DFT results

When the initial uptake of (2,4-dimethylpentadienyl)(ethylcyclopentadienyl)ruthenium after the inhibitor butylphosphonic acid (100 Pa; a layer with a one-molecule gap in each cell wherever it stays) on clean Ru(0001) surface versus an a-SiO₂ surface with 4.1 OH groups per nm² (precursor at 10 Pa) is calculated with transition-state theory on optB88-vdW//r2SCAN+rVV10 (no better than guessing on published processes) (remark: r2SCAN+rVV10 missed its lab check on sticking probabilities; first steps on ideal surfaces, not a film's selectivity; one patch of a glass that a learned potential made; the slab has a lower form; this approach missed its lab check on selectivity; uptake on Ru(0001) is rough; uptake on SiO2 is rough), the orders of magnitude by which uptake on Ru(0001) is faster than on SiO₂ at 150 °C is -31.5 and the orders of magnitude by which uptake on Ru(0001) is faster than on SiO₂ at 250 °C is -24.5.